Calculated properties

- Ba3NbSn2O9 [P-3m1]: MACE-MPA-0 (machine-learned potential) formation energy -2.54 eV atom⁻¹
- LaNaO6Sn2 [R3, #146]: SCAN+rVV10 formation energy -2.43 eV atom⁻¹
- LaS3Sc [Cmcm, #63]: DFT-r2SCAN formation energy -2.41 eV atom⁻¹
- Ca2OTe [P4/nmm]: DFT-r2SCAN (remark: doubtful: two programs disagree under PBEsol) formation energy -2.55 eV atom⁻¹
- AgAuCs6O2 [P-6m2, #187]: DFT-HSE06 formation energy -0.63 eV atom⁻¹
- Hg2Zn3S4Se [Imm2]: DFT-r2SCAN formation energy -0.65 eV atom⁻¹
- AlAuTiZn [Pmmm, #47]: DFT-r2SCAN formation energy -0.41 eV atom⁻¹
- AgAuIn2 [Pm, #6]: r2SCAN+SOC (remark: doubtful: it includes the strain energy of another functional's geometry) formation energy -0.14 eV atom⁻¹
- La7Tl [Fm-3m]: DFT-r2SCAN formation energy -0.12 eV atom⁻¹
- Al3CoGe2Nb3 [P-62m, #189]: WC formation energy -0.41 eV atom⁻¹
- TlInS [Cmcm]: DFT-r2SCAN formation energy -0.45 eV atom⁻¹
- CPbSiSn [P3m1, #156]: SCAN+rVV10 formation energy 0.69 eV atom⁻¹